{"compound": "Pt2Cu3", "space_group": "P4/mmm", "system": "Fe substituting for Cu (site 2 of 4), 8.33% Fe", "method": "r²SCAN", "remark": "doubtful: the cell, or its vacuum, may be too small for this result", "mean dopant–neighbour distance over the 12 closest atoms [Å]": 2.679}
{"compound": "ζ′-Au5Sn", "system": "Bi replacing Sn, 1 in 4", "method": "r²SCAN", "mean dopant–neighbour distance over the 12 closest atoms [Å]": 3.043, "ΔV/V (per-atom volumes) [%]": 1.477}
{"compound": "Au2Cu", "space_group": "I4/mmm", "system": "Cd replacing Au, 1 in 18", "method": "r²SCAN", "mean dopant–neighbour distance over the 12 closest atoms [Å]": 2.854, "ΔV/V (per-atom volumes) [%]": 0.404}
{"compound": "Fe4Co", "space_group": "P-3m1", "system": "Ni replacing Fe (site 3 of 4), 4.17% Ni", "method": "r²SCAN", "remark": "doubtful: the cells may be in different spin or electronic states, so their differences needn't come from the stated change", "mean dopant–neighbour distance over the 12 closest atoms [Å]": 2.423}
{"compound": "L12 TiRh3", "system": "Cu replacing Rh, 16.7% Cu", "method": "r²SCAN", "mean dopant–neighbour distance over the 12 closest atoms [Å]": 2.689, "ΔV/V (per-atom volumes) [%]": -1.522}
{"compound": "Cs2TaBr2I4", "space_group": "C2/m", "system": "Ba replacing Cs, 1 in 8", "method": "r²SCAN", "remark": "doubtful: the result may have an error that comes from the set-up or the analysis", "mean dopant–neighbour distance over the 12 closest atoms [Å]": 3.899}
{"compound": "PdAgTl2Cl6", "space_group": "I4/m", "system": "Cd replacing Tl, 1 in 6", "method": "r²SCAN", "remark": "doubtful: the result may have an error that comes from the set-up or the analysis", "mean dopant–neighbour distance over the 12 closest atoms [Å]": 3.387}
{"compound": "Ba2LuTaO6", "space_group": "Fm-3m", "system": "Y replacing Ba, 1 in 8", "method": "r²SCAN", "remark": "doubtful: the result may have an error that comes from the set-up or the analysis", "mean dopant–neighbour distance over the 12 closest atoms [Å]": 2.862}
{"compound": "Sr3ScTi2O9", "space_group": "P-3m1", "system": "Zr replacing Sr (site 2 of 2), 1 in 6", "method": "GGA-PBEsol", "remark": "doubtful: the result may have an error that comes from the set-up or the analysis", "mean dopant–neighbour distance over the 12 closest atoms [Å]": 2.735}
{"compound": "Cs2ThBr5I", "space_group": "I4mm", "system": "Ba replacing Cs, 1 in 8", "method": "r²SCAN", "remark": "doubtful: the result may have an error that comes from the set-up or the analysis", "mean dopant–neighbour distance over the 12 closest atoms [Å]": 3.909}
{"compound": "BaZrO3", "space_group": "I4/mcm", "system": "Y replacing Ba, 1 in 8", "method": "r²SCAN", "remark": "doubtful: the result may have an error that comes from the set-up or the analysis", "mean dopant–neighbour distance over the 12 closest atoms [Å]": 2.882}
{"compound": "AlB2-type CrB2", "space_group": "P6/mmm", "system": "Be substituting for Cr, 1 in 8", "method": "r²SCAN", "remark": "doubtful: the result may have an error that comes from the set-up or the analysis", "mean dopant–neighbour distance over the 12 closest atoms [Å]": 2.302}
{"compound": "AgAl5", "space_group": "P3m1", "system": "In replacing Al (site 6 of 10), 1 in 40", "method": "r²SCAN", "remark": "doubtful: the cell, or its vacuum, may be too small for this result", "mean dopant–neighbour distance over the 12 closest atoms [Å]": 2.902}
{"compound": "gamma′-Pt3Al", "system": "Si replacing Pt, 16.7% Si", "method": "r²SCAN", "mean dopant–neighbour distance over the 12 closest atoms [Å]": 2.741, "ΔV/V (per-atom volumes) [%]": -1.206}
{"compound": "Ba2Nb5O9", "space_group": "P4/mmm", "system": "Gd replacing Ba, 1 in 4", "method": "GGA-PBEsol", "remark": "doubtful: the result may have an error that comes from the set-up or the analysis", "mean dopant–neighbour distance over the 12 closest atoms [Å]": 2.840}
{"compound": "L12 Fe3Pt", "system": "Li replacing Fe, 1 in 24", "method": "r²SCAN", "mean dopant–neighbour distance over the 12 closest atoms [Å]": 2.634, "ΔV/V (per-atom volumes) [%]": -0.079}
{"compound": "A15 Nb3Al", "space_group": "Pm-3n", "system": "Ga substituting for Al, 25% Ga", "method": "r²SCAN", "remark": "doubtful: the cells may differ in a second way, such as a distortion that only some of them made, so their differences needn't come from the stated change", "mean dopant–neighbour distance over the 12 closest atoms [Å]": 2.902}
{"compound": "Ba3W2O9", "space_group": "R-3m", "system": "Sc replacing Ba (site 2 of 2), 1 in 6", "method": "r²SCAN", "mean dopant–neighbour distance over the 12 closest atoms [Å]": 2.854, "ΔV/V (per-atom volumes) [%]": -0.949}
{"compound": "Ag3Zn4Al2", "space_group": "C2/m", "system": "Cu substituting for Ag (next to 2 Ag, 4 Al and 6 Zn), 1 in 12", "method": "r²SCAN", "mean dopant–neighbour distance over the 12 closest atoms [Å]": 2.734, "ΔV/V (per-atom volumes) [%]": -1.215}
{"compound": "Co3Ag", "space_group": "P-6m2", "system": "Mg substituting for Ag, 1 in 9", "method": "r²SCAN", "remark": "doubtful: the cells may differ in a second way, such as a distortion that only some of them made, so their differences needn't come from the stated change", "mean dopant–neighbour distance over the 12 closest atoms [Å]": 2.692}
{"compound": "MoRu5", "space_group": "P-6m2", "system": "W replacing Mo, 25% W", "method": "r²SCAN", "mean dopant–neighbour distance over the 12 closest atoms [Å]": 2.730, "ΔV/V (per-atom volumes) [%]": 0.109}
{"compound": "tetragonal perovskite BaTiO3", "system": "Lu replacing Ba, 1 in 8", "method": "r²SCAN", "remark": "doubtful: the result may have an error that comes from the set-up or the analysis", "mean dopant–neighbour distance over the 12 closest atoms [Å]": 2.769}
{"compound": "TaHg3", "space_group": "Pm-3m", "system": "Pb replacing Hg, 16.7% Pb", "method": "r²SCAN", "mean dopant–neighbour distance over the 12 closest atoms [Å]": 3.084, "ΔV/V (per-atom volumes) [%]": 3.783}
{"compound": "Ag3Cu", "space_group": "P-6m2", "system": "Zn replacing Cu, 1 in 9", "method": "r²SCAN", "mean dopant–neighbour distance over the 12 closest atoms [Å]": 2.798, "ΔV/V (per-atom volumes) [%]": 0.468}
{"compound": "BaBi3", "space_group": "Pm-3m", "system": "Si substituting for Bi, 1 in 24", "method": "r²SCAN", "remark": "doubtful: the cell's symmetry or starting geometry may have kept it from a lower structure", "mean dopant–neighbour distance over the 12 closest atoms [Å]": 3.522, "ΔV/V (per-atom volumes) [%]": -0.932}
{"compound": "L12 PdCu3", "system": "Au replacing Cu, 16.7% Au", "method": "r²SCAN", "mean dopant–neighbour distance over the 12 closest atoms [Å]": 2.657, "ΔV/V (per-atom volumes) [%]": 6.682}
{"compound": "NbRh", "space_group": "P2/m", "system": "Hf replacing Nb (site 1 of 2), 1 in 12", "method": "r²SCAN", "mean dopant–neighbour distance over the 12 closest atoms [Å]": 2.853, "ΔV/V (per-atom volumes) [%]": 1.302}
{"compound": "Ti3Sn", "space_group": "Pm-3m", "system": "Fe replacing Ti, 1 in 24", "method": "r²SCAN", "mean dopant–neighbour distance over the 12 closest atoms [Å]": 2.896, "ΔV/V (per-atom volumes) [%]": 0.517}
{"compound": "AuCu I", "system": "Co replacing Au, 1 in 16", "method": "r²SCAN", "mean dopant–neighbour distance over the 12 closest atoms [Å]": 2.675, "ΔV/V (per-atom volumes) [%]": -1.181}
{"compound": "D024 TiPt3", "space_group": "P63/mmc", "system": "Si substituting for Pt (site 2 of 2), 1 in 24", "method": "r²SCAN", "remark": "doubtful: the cell, or its vacuum, may be too small for this result", "mean dopant–neighbour distance over the 12 closest atoms [Å]": 2.765}
{"compound": "Ag12Ga3Sn", "space_group": "P4/mmm", "system": "Si replacing Ga (site 2 of 2), 1 in 6", "method": "r²SCAN", "mean dopant–neighbour distance over the 12 closest atoms [Å]": 2.874, "ΔV/V (per-atom volumes) [%]": -0.054}
{"compound": "YAuBi2", "space_group": "P4/mmm", "system": "In replacing Bi, 1 in 16", "method": "r²SCAN", "mean dopant–neighbour distance over the 12 closest atoms [Å]": 3.249}